SrAuO2 [C2/m, No. 12]
functional: r²SCAN
mean atomic volume: 15.8 Å³ per atom